Calculated properties

Compound & Symmetry & Method & CBM effective mass [m0] \\
\hline
O$_{4}$PbU & Pbcm & DFT (r2SCAN) & 34.00 \\
AlBa$_{2}$O$_{6}$Os & Fm-3m & DFT (r2SCAN) & 1.10 \\